Ir4As4TeSe3 (R3) | PBEsol | direction-averaged optical dielectric constant 17.90 | isotropically averaged refractive index n(λ → ∞) 4.230
ZnAlGaSe3Te (P1) | r²SCAN | direction-averaged optical dielectric constant 6.641 | isotropically averaged refractive index n(λ → ∞) 2.577
HgSb2F8 (C2/m) | PBEsol | direction-averaged optical dielectric constant 3.175 | isotropically averaged refractive index n(λ → ∞) 1.782
CsRbTl2Hg2S4 (P2), +1% biaxial strain in the (001) plane | PBEsol | direction-averaged optical dielectric constant 5.290 | isotropically averaged refractive index n(λ → ∞) 2.300
Mg2Cd4S3Se3 (P3m1), +2% biaxial strain in the (0001) plane, other dimensions held | r2SCAN+D3(BJ)-ATM | direction-averaged optical dielectric constant 5.198 | isotropically averaged refractive index n(λ → ∞) 2.280
CaAl2Ga2O7 (P-1) | r2SCAN+D3(BJ)-ATM | direction-averaged optical dielectric constant 2.893 | isotropically averaged refractive index n(λ → ∞) 1.701
K4InI3Br2 (C2/m) | HLE16 | direction-averaged optical dielectric constant 2.612 | isotropically averaged refractive index n(λ → ∞) 1.616
ordered Cs0.2Rb0.8I (Immm) | PBEsol | direction-averaged optical dielectric constant 2.871 | isotropically averaged refractive index n(λ → ∞) 1.694
ordered AuGaS1.5Se0.5 (C2) | PBEsol (remark: doubtful) | direction-averaged optical dielectric constant 10.11 | isotropically averaged refractive index n(λ → ∞) 3.179
LiAl2BiO6 (R3) | r²SCAN | direction-averaged optical dielectric constant 4.321 | isotropically averaged refractive index n(λ → ∞) 2.079
BaTiP2S8 (P-3), +3% biaxial strain in the (0001) plane | PBEsol (remark: doubtful) | direction-averaged optical dielectric constant 11.06 | isotropically averaged refractive index n(λ → ∞) 3.326
Sr2BiSbO6 (R-3) | r2SCAN+D4 | direction-averaged optical dielectric constant 4.590 | isotropically averaged refractive index n(λ → ∞) 2.142 | refractive index difference ne − no -0.083
K3Na3SbAs2H3 (R3) | r2SCAN+D3(BJ)-ATM | direction-averaged optical dielectric constant 4.777 | isotropically averaged refractive index n(λ → ∞) 2.186
ordered Cs1.5Rb0.5LiP (Pm), -3% uniaxial strain along [100] | r2SCAN+D3(BJ)-ATM | direction-averaged optical dielectric constant 5.450 | isotropically averaged refractive index n(λ → ∞) 2.334
ordered Cs0.2Rb0.8I0.4Cl0.6 (Immm) | PBEsol | direction-averaged optical dielectric constant 2.629 | isotropically averaged refractive index n(λ → ∞) 1.621
germanium disulfide (Fdd2) | r²SCAN | direction-averaged optical dielectric constant 4.264 | isotropically averaged refractive index n(λ → ∞) 2.065; vs experimental value: refractive index 2.3 (orthorhombic, single crystal, greatest principal value, yellow light)